Computed values

r²SCAN gives the (211) surface of Zn8Se7S in F-43m a γ_surf of 0.72 J m-2.

r²SCAN gives ScPdZn (0 0 1) in Cmcm a γ_surf of 1.48 J m-2.

r²SCAN predicts that Cs2Bi2O5 (1 0 0) in Imma has a γ_surf of 0.24 J m-2.

r²SCAN predicts that the (01-1) surface of BiZrO4 in P-1 has a γ_surf of 0.69 J m-2.

r²SCAN gives ZrMoMn (1 1 0) in Imma a γ_surf of 2.41 J m-2.

r²SCAN gives BaPdSn3 (1 0 3) in I4mm a γ_surf of 0.68 J m-2.

r2SCAN+rVV10 predicts that Heusler Ni2ZrGa (3 3 1) (spin-restricted) has a γ_surf of 2.16 J m-2.

r²SCAN gives ScInN2 (2 1 0) in Pna21 a γ_surf of 1.61 J m-2.

r²SCAN gives Mn3ZnC (1 0 0) in Pm-3m a γ_surf of 1.68 J m-2.

r2SCAN+U+rVV10 gives CuMg2V2O8 (0 1 1) in P21/c a γ_surf of 1.16 J m-2.

r2SCAN+rVV10 gives Ir2Pt (01-12) in P-3m1 a γ_surf of 2.87 J m-2.

r2SCAN+rVV10 predicts that the (10-3) surface of Bi3SbTe6 in P21/m has a γ_surf of 0.24 J m-2.

r²SCAN predicts that the (210) surface of HfOs in Pm-3m has a γ_surf of 3.10 J m-2.

r2SCAN+rVV10 predicts that the (010) surface of K2MgTe2 in Ibam has a γ_surf of 0.23 J m-2.

r²SCAN predicts that CdGa2SnN4 (1 0 3) in I-42m has a γ_surf of 1.78 J m-2.

r²SCAN predicts that HfZr (11-22) in P-6m2 has a γ_surf of 2.03 J m-2.

r²SCAN predicts that Zr4GeN2 (1 3 0) in Cmcm has a γ_surf of 1.51 J m-2.

r²SCAN gives WGeAs (1 0 -1) in C2/m a γ_surf of 1.39 J m-2.

r2SCAN+rVV10 gives AuAsTe (1 0 0) in C2/m a γ_surf of 0.35 J m-2.

r2SCAN+rVV10 gives In2SnS (1 1 0) in I-42d a γ_surf of 0.50 J m-2.

r²SCAN predicts that Ni2N (1 1 0) in P4/mmm (spin-restricted) has a γ_surf of 1.14 J m-2.

r2SCAN+rVV10 gives the (22-1) surface of Ba2GeSb2 in P21/c a γ_surf of 0.55 J m-2.

r²SCAN predicts that delta-Y2S3 (1 0 3) in P21/m has a γ_surf of 0.58 J m-2.

r2SCAN+rVV10 gives SnSb2Te3 (01-16) in P3m1 a γ_surf of 0.40 J m-2.